Computed values

| Compound | Space group | System | Functional | Remark | Result |
|---|---|---|---|---|---|
| beta-Si3N4 | P63/m | Si on N's site next to Ti on Si's site, charge +2, spin 3/2, on the N site with 3 Si at a mean 1.74 Å, about Cs symmetry, nucleus: Si with 3 N at 1.73 to 1.76 Å, 2.56 Å from the atom with the most spin, mean of 2 alike | r²SCAN on HSE06 geometries | the ground state is unsure; the isotropic part lacks core polarization | ²⁹Si isotropic hyperfine coupling constant -57.3 MHz; silicon-29 dipolar hyperfine coupling constant (A∥ − A_iso)/2 -5.86 MHz |
| bare monoclinic HfO2(-111) | - | band of the antisymmetric Mo-Cl stretch of Cl bonded to Hf and Mo (mixed with the skeletal bend at Mo bonded to four Cl and two O; one mode per cell) at the reacting site after the step MoCl5 → MoCl4* + Cl*, 1.3 nm² cell | rev-vdW-DF2 | such values missed their lab check in r2SCAN+rVV10; the product may have lower forms; less sure, as it couples to atoms that were held | harmonic wavenumber 309 cm-1 |